r2SCAN+rVV10 gives clean hexagonal La2O3(0001) after uptake of 1.7 HBr/nm² (1.20 nm² cell) (remark: from a provisional projection) a Br-La ICOHP (avg.), added Br attached to 3 La of -1.94 eV and a mean BO(Br–La) by ICOBI, added Br bonded to 3 La of 0.34.